Simulation summary

At the r2SCAN with independent particles and HSE06's gap level, Sb2Se3 (space group Pnma) shows a spread of the onset of absorption between polarisations of 0.18 eV, an electronic permittivity by independent particles of 17.45, a limiting solar efficiency of a film 500 nm thick of 31.7 % and an absorption coefficient at 589 nm of 33.26 per μm. In experiments on it, the electronic permittivity is 13.7 (Sb2S3 type, single crystal, in the basal plane, 300 K, infrared reflectivity).
At the r2SCAN with independent particles and HSE06's gap level, warwickite MgGaO(BO3) (gap: HSE06, wavelength: 589, thickness: 500) shows a spread of the onset of absorption between polarisations of 1.13 eV, an absorption coefficient at 589 nm of 0.00 per μm, a limiting solar efficiency of a film 500 nm thick of 0.0 %, an electronic permittivity by independent particles of 3.00 and a Abbe number of 65.1.
According to r2SCAN+U with independent particles and HSE06's gap, CuFeO3 (space group R-3) (gap: HSE06, wavelength: 589, thickness: 200) has a spread of the onset of absorption between polarisations of 0.03 eV, an absorption coefficient at 589 nm of 26.77 per μm, a limiting solar efficiency of a film 200 nm thick of 24.8 % and an electronic permittivity by independent particles of 9.92.
At the r2SCAN with independent particles and HSE06's gap level, BaTi2O5 (space group Cmcm) (gap: HSE06, wavelength: 589, thickness: 500) shows a spread of the onset of absorption between polarisations of 0.43 eV, an absorption coefficient at 589 nm of 0.00 per μm, a limiting solar efficiency of a film 500 nm thick of 0.2 %, an electronic permittivity by independent particles of 4.95 and a Abbe number of 19.5.